Calculated properties

1. O-vacancy defect near the Al<sub>2</sub>O<sub>3</sub>–In<sub>0.5</sub>Ga<sub>0.5</sub>As(001) (cation-terminated) interface, 3.3 Å into the amorphous Al2O3 from interface 2, the lower cation-terminated (001) face of In0.5Ga0.5As against Al2O3, at a site bonded to 3 Al: HISS (remark: one site in one model; a metastable level in HSE06; the same calculation in HSE06 missed its lab check) ε(+1/0) − E<sub>VBM</sub>, In<sub>0.5</sub>Ga<sub>0.5</sub>As 0.66 eV